Simulation summary

[r2SCAN] MgPtGe (Pnma, #62), (112) facet: workfunction = 4.29 eV
[r2SCAN] HfWRe2N6 (Amm2), (100) surface: workfunction = 3.24 eV
[r2SCAN] NiAg5Al2 (P4/mmm), (104) surface, no spin: workfunction = 4.50 eV
[r2SCAN] Pd5Au2O8 (C2/m, #12), (42-1) facet: workfunction = 5.81 eV
[r2SCAN] Ba2Pd (I41/amd, #141), (102) facet: workfunction = 2.37 eV
[r²SCAN+rVV10] SrCaIn4Sb2As2 (P21/m), (110) surface: workfunction = 3.61 eV
[r2SCAN] TiNb2C3 (Immm, #71), (103) facet: workfunction = 3.63 eV
[r2SCAN] AlB2-type NbB2 (P6/mmm, #191), (11-22) facet: workfunction = 4.32 eV [expt.: NbB2 (P6/mmm): work function = 4.07 eV (298 K)]